According to r2SCAN+rVV10, BiY6As2Se3 (space group #12) has a reflection dip wavelength λ_dip of 730 nm and a reflectivity at the bottom of the spectral dip of 14 %.

According to r2SCAN meta-GGA, ZnMgY2 (space group #123) has a volume magnetization μ0M of 0.053 T and a spin polarization at EF of 17 %.

According to r2SCAN meta-GGA, In2CuSc3 (space group #123) has a Vzz(Cu) of 2.41 ×10²¹ V/m², a quadrupole asymmetry parameter for copper of 0.00, a magnitude of CQ(Cu) of 12.8 MHz, a maximum copper nuclear quadrupole resonance (NQR) frequency of 6.41 MHz, a Vzz(In) of -9.34 ×10²¹ V/m² and a quadrupole asymmetry parameter for indium of 0.00.

At the r2SCAN meta-GGA level, Ga9Pd2Ca3 (space group #71) shows a bulk modulus of 77 GPa.

According to r2SCAN meta-GGA, ReBi2O6 (space group #41) has a partial DOS of Bi 6s states at EF per eV and Bi atom of 0.004, a partial DOS of Bi 6p states at EF per eV and Bi atom of 0.046, a partial DOS of Re 5d states at EF per eV and Re atom of 1.40 and a partial DOS of O 2p states at EF per eV and O atom of 0.17.

According to r2SCAN meta-GGA, Sn3Pt4LaSr2 (space group #115) has a density of electronic states at εF of 0.45 per eV per atom.

At the r2SCAN+rVV10 level, TlDyPo2 (space group #166) shows an effective mass of electrons of 0.51 m_e.

According to r2SCAN+rVV10, Y5Te4S (space group #139) has a first-neighbor distance r(Y–S) of 2.62 Å and a first-neighbor distance r(Y–Te) of 3.01 Å.

According to r2SCAN + spin-orbit coupling, PtTl3Rb3O8 (space group #166) has a spin splitting ΔEVB of 0.00 meV, a VB spin-splitting coefficient α of 0.00 eV Å, a spin splitting of the conduction band of 0.00 meV and a spin-splitting coefficient αCB of 0.00 eV Å.

At the r2SCAN+rVV10 shifted to the HSE06 gap level, C3H6KO7P (space group #19) shows a n(0) of 1.52, an ion-clamped dielectric constant of 2.30, a refractive index at 589 nm of 1.53, a long-wavelength birefringence of 0.059, an optical anisotropy Δn (589 nm) of 0.062 and an Abbe's number of 78.

According to r2SCAN meta-GGA, RhNiMg2 (space group #225) has an imaginary part of the interband dielectric function at 3 eV of 6.5 and an imaginary part of the interband dielectric function at 5 eV of 4.6.

At the r2SCAN + spin-orbit coupling level, Ba6Te3Se2S (space group C2/m) shows a spin splitting ΔEVB of 0.00 meV, a VB spin-splitting coefficient α of 0.00 eV Å, a spin splitting of the conduction band of 0.00 meV and a spin-splitting coefficient αCB of 0.00 eV Å.